Calculated properties

[DFT-LDA] CsCl-type VRu, uniaxially strained by +3% along [111]: density of states within about 0.2 eV of the Fermi level = 1.586 states/eV per atom, mean Fermi velocity = 3.060 10⁵ m/s, energy relative to the unstrained cell = 9.409 meV/atom, uniaxial stress, positive in tension = 8.074 GPa
[optB86b-vdW] Ti2Ta2C3 [C2/m, monoclinic], lattice parameters set to Cr2Ta2C3 values: density of states within about 0.2 eV of the Fermi level = 0.202 states/eV per atom
[r2SCAN meta-GGA] PdCu3 [Pmm2, orthorhombic]: density of states within about 0.2 eV of the Fermi level = 0.300 states/eV per atom, mean Fermi velocity = 7.645 10⁵ m/s, Drude plasma energy (mean over directions) = 6.673 eV, resistivity times mean free path, ρλ (mean over directions) = 9.287 10⁻¹⁶ Ω m²
[HSE06 hybrid DFT] HfMoSi2C4 [P3m1, trigonal], -1% equibiaxial strain in (0001) (remark: doubtful: the average over energy may be far from the value at the Fermi level itself, and can even change the other way): density of states within about 0.2 eV of the Fermi level = 0.295 states/eV per atom
[r2SCAN meta-GGA] TiPTe [Immm, orthorhombic], lattice parameters set to TiPSe values: density of states within about 0.2 eV of the Fermi level = 0.101 states/eV per atom
[GGA-PBEsol] MgZr3N [Pmmm, orthorhombic], uniaxially strained by -2.4% along [100]: density of states within about 0.2 eV of the Fermi level = 0.664 states/eV per atom, energy relative to the unstrained cell = 6.675 meV/atom, uniaxial stress, positive in tension = -4.463 GPa
[DFT-LDA] Mn3Al2Sn [P-3m1, trigonal]: density of states within about 0.2 eV of the Fermi level = 1.093 states/eV per atom, spin polarisation near the Fermi level = -78.80 %, largest spin moment on one atom = 1.406 μB
[AM05] YZn2Ge [P4/mmm, tetragonal], biaxially strained by +2.4% in the (001) plane, cell otherwise fixed: density of states within about 0.2 eV of the Fermi level = 0.302 states/eV per atom, mean Fermi velocity = 8.784 10⁵ m/s, energy relative to the unstrained cell = 13.29 meV/atom, mean in-plane stress, positive in tension = 4.627 GPa
[optB88-vdW] marcasite-type RuN2, at 6 GPa: density of states within about 0.2 eV of the Fermi level = 0.415 states/eV per atom
[r2SCAN meta-GGA] HfTaAl2 [P4/mmm, tetragonal]: density of states within about 0.2 eV of the Fermi level = 0.544 states/eV per atom, Drude plasma energy (mean over directions) = 6.073 eV, Drude plasma energy (in the basal plane) = 6.101 eV, Drude plasma energy (along c) = 6.016 eV, resistivity times mean free path, ρλ (mean over directions) = 9.580 10⁻¹⁶ Ω m², resistivity times mean free path, ρλ (in the basal plane) = 9.583 10⁻¹⁶ Ω m²
[GGA-PBEsol] Be [P6_3/mmc, hexagonal], +1.8% [0001]/[11-20] shear strain: density of states within about 0.2 eV of the Fermi level = 0.069 states/eV per atom, Drude plasma energy (mean over directions) = 5.742 eV, resistivity times mean free path, ρλ (mean over directions) = 18.93 10⁻¹⁶ Ω m², energy relative to the unstrained cell = 1.384 meV/atom, shear stress = 3.120 GPa
[GAM] Al [P6/mmm, hexagonal]: density of states within about 0.2 eV of the Fermi level = 0.408 states/eV per atom, mean Fermi velocity = 13.42 10⁵ m/s
[HSE06 hybrid DFT] ScNiGe [P-62m, hexagonal]: density of states within about 0.2 eV of the Fermi level = 0.441 states/eV per atom
[revTPSS] In2BNP2 [Cm, monoclinic], uniaxial [001] strain of -2.25%, laterally clamped: density of states within about 0.2 eV of the Fermi level = 0.042 states/eV per atom
[r2SCAN-L] Zn3Al [C2/m, monoclinic]: density of states within about 0.2 eV of the Fermi level = 0.279 states/eV per atom, mean Fermi velocity = 13.35 10⁵ m/s
[HSE06 hybrid DFT] LaRhAs [I4_1md, tetragonal]: density of states within about 0.2 eV of the Fermi level = 0.407 states/eV per atom
[HSE06 hybrid DFT] Ta8Al [I4/mmm, tetragonal], -0.5% equibiaxial strain in (001): density of states within about 0.2 eV of the Fermi level = 0.712 states/eV per atom, energy relative to the unstrained cell = 0.621 meV/atom, mean in-plane stress, positive in tension = -1.214 GPa
[SCAN] ZrCuSn [P6_3mc, hexagonal], biaxially strained by +1.5% in the (0001) plane, cell otherwise fixed: density of states within about 0.2 eV of the Fermi level = 0.318 states/eV per atom
[GGA-PBEsol] TiRh2Zn [Pmmm, orthorhombic]: density of states within about 0.2 eV of the Fermi level = 0.290 states/eV per atom, mean Fermi velocity = 2.417 10⁵ m/s, shear modulus (Hill average) = 79.46 GPa, Young's modulus (Hill average) = 211.6 GPa, Drude plasma energy (mean over directions) = 2.341 eV, Drude plasma energy (in the basal plane) = 2.759 eV
[HSE03] MnNi7 [Fm-3m, cubic]: density of states within about 0.2 eV of the Fermi level = 0.486 states/eV per atom, spin polarisation near the Fermi level = -46.41 %, largest spin moment on one atom = 3.922 μB
[LDA+U] Sr3InO [Pm-3m, cubic]: density of states within about 0.2 eV of the Fermi level = 1.005 states/eV per atom
[optB88-vdW] SrY2P [R-3m, rhombohedral], lattice parameters set to CaY2P values: density of states within about 0.2 eV of the Fermi level = 1.031 states/eV per atom, mean Fermi velocity = 2.154 10⁵ m/s
[GGA-PBEsol] ScHf2N3 [Immm, orthorhombic]: density of states within about 0.2 eV of the Fermi level = 0.249 states/eV per atom, shear modulus (Hill average) = 184.9 GPa, Young's modulus (Hill average) = 448.8 GPa, Drude plasma energy (mean over directions) = 7.468 eV, resistivity times mean free path, ρλ (mean over directions) = 8.946 10⁻¹⁶ Ω m², Poisson's ratio (Hill average) = 0.214
[GGA-PBEsol] TiTa4 [R-3m], -1.2% biaxial strain in the (0001) plane: density of states within about 0.2 eV of the Fermi level = 1.546 states/eV per atom, energy relative to the unstrained cell = 4.866 meV/atom, mean in-plane stress, positive in tension = -3.632 GPa